C15 NbCo2 (Fd-3m), Sb substituting for Co, 6.25% Sb
functional: r2SCAN+rVV10
density of states within about 0.4 eV of the Fermi level: 1.355 states/eV per atom

V2Te (P4/nmm, #129), phosphorus at the tellurium position, substitution level 1/8
functional: r2SCAN+SOC
density of states within about 0.4 eV of the Fermi level: 0.776 states/eV per atom

Y2Au3Si (Pmm2, #25)
functional: r²SCAN
density of states within about 0.4 eV of the Fermi level: 0.431 states/eV per atom

ZrPt3Se5Te3 (P3m1, #156), sulfur at the selenium position (site 5 of 5), substitution level 1/15
functional: HISS
density of states within about 0.4 eV of the Fermi level: 0.239 states/eV per atom

Ta3Nb2TiC6 (P-1), neutral C vacancy (next to 3 Nb and 3 Ta), 24-atom cell
functional: OFR2
density of states within about 0.4 eV of the Fermi level: 0.341 states/eV per atom

Mn2CoAl3 (P4/mmm, #123), neutral cobalt-on-manganese antisite, cell size N_atoms = 24
functional: r²SCAN
density of states within about 0.4 eV of the Fermi level: 0.459 states/eV per atom
spin polarisation near the Fermi level: -27.81 %
net spin moment of the cell: 20.35 μB
largest spin moment on one atom: 3.192 μB

V4W3 (I4/mmm, #139), neutral vanadium vacancy (site 2 of 2), cell size N_atoms = 35
functional: r²SCAN
density of states within about 0.4 eV of the Fermi level: 1.011 states/eV per atom

HfRhGe (P31m, #157), neutral germanium-on-hafnium antisite, cell size N_atoms = 27
functional: HSE
density of states within about 0.4 eV of the Fermi level: 0.389 states/eV per atom

BaAg2Bi2 (P-1, #2), lead at the silver position (6-fold site), substitution level 1/12
functional: HISS
density of states within about 0.4 eV of the Fermi level: 0.249 states/eV per atom

TaPdCu4 (F-43m, #216)
functional: TM
density of states within about 0.4 eV of the Fermi level: 0.462 states/eV per atom

LaPt6Ga4 (P-6m2, #187), silicon at the gallium position (9-fold site), substitution level 1/12
functional: HISS
density of states within about 0.4 eV of the Fermi level: 0.327 states/eV per atom

NbPt9Zn2 (P4/mmm), Li substituting for Zn, 1 in 4
functional: r²SCAN
density of states within about 0.4 eV of the Fermi level: 0.623 states/eV per atom